At the LDA on r2SCAN+rVV10 geometries level, a freestanding (011)-oriented HfO2 thin film 6 cation layers thick, cut from the ferroelectric orthorhombic Pca2_1 phase (c-axis polarization, per 37 Å² cell: 1 extra F⁻ on the positive side, 1 F in place of O on the negative side) (remark: not checked against measurements; the bare film is only metastable) shows an energy change from the bare film (per pair of charges put on the faces, taking up HF and giving off H2O, negative if favorable) of -4.396 eV.

According to r2SCAN+rVV10, a free-standing (001) slab of tetragonal (P42/nmc) Hf0.5Zr0.5O2 with 2 cation layers (indexed using lattice parameters 3.6, 3.6 and 5.2 Å, alternating planes of hafnium and zirconium, uptake of 2 H2O per 26 Å² cell on each face) (remark: this method missed its lab check; it may have no barrier to the lower form; the bare film was held to its symmetry; only metastable) has an energy change from the bare film (per H2O taken up, negative if favorable) of -1.253 eV.